Simulation summary

crystal  symmetry  case  functional  calculated bandgap energy [eV]  expt.
cubic PdK₂Cl₆  Fm3̄m  (111)-oriented surface, 23.0 Å thick  HSE06@PBE  2.43  -
B1 NaCl  -  (110)-oriented surface, 10.0 Å thick  HSE06@PBE  5.52  bulk NaCl (Fm-3m): band gap 8.75 eV
ScBiSb2Te6  -  sheet  HSE06  1.22  -
orthorhombic CaPbH₄  Pmn2₁  (100)-oriented surface, 9.0 Å thick  PBEsol  0.72  -